Computed values

## BaAgAs in P6₃/mmc
PBEsol with spin-orbit coupling results
E_inv (PBEsol, negative for inverted bands): -0.21 eV